| Formula | Symmetry | Case | Method | Remark | Bulk modulus [GPa] |
|---|---|---|---|---|---|
| CsBiO3 | Pm-3m, no. 221 | at the lattice parameters of RbBiO3 | PET-OMat-S (machine-learned potential) | - | 102 |
| SbTaF8 | P2/m, no. 10 | - | SevenNet-0+D3(BJ) (machine-learned potential) | - | 25 |
| CdZnTe2 | P3m1, no. 156 | - | PET-MAD-S 1.6 (machine-learned potential) | - | 41 |
| La3PbC | Pm-3m, no. 221 | - | DFT (PBE) | - | 60 |
| MgSnN2 (magnesium tin nitride) | R3m, no. 160 | - | PET-OMAD-S+D3(BJ) (machine-learned potential) | - | 127 |
| ZrNi2Sb | P63/mmc | - | SevenNet-0 (machine-learned potential) | - | 142 |
| PtCoSi | Pm, no. 6 | - | MACE-MPA-0 (machine-learned potential) | - | 202 |
| LiTi3S6 | P-3m1, no. 164 | - | GFN1-xTB (tight binding) | doubtful: it relaxed to a cell whose proportions differ from the given one's by over 8% | 48 |